Calculated properties

Formula & Case & Theory & Remark & ¹⁷O quadrupolar coupling constant C_Q [MHz] \\
\hline
low-density amorphous structure of InGaZnO4 at 4.75 grams per cubic centimetre & O atom (bonded to 1 In and 2 Zn; 2.98 Å from the defect) at interstitial H (charge +1; as a hydroxyl; nearest metals Zn at 2.4 Å, Ga at 2.5 Å, Zn at 2.7 Å, Zn at 3.3 Å and Zn at 3.3 Å) & LAK on r2SCAN geometries & such values missed their lab check; a learned potential made the glass; includes a lasting rearrangement of the glass & 5.23 \\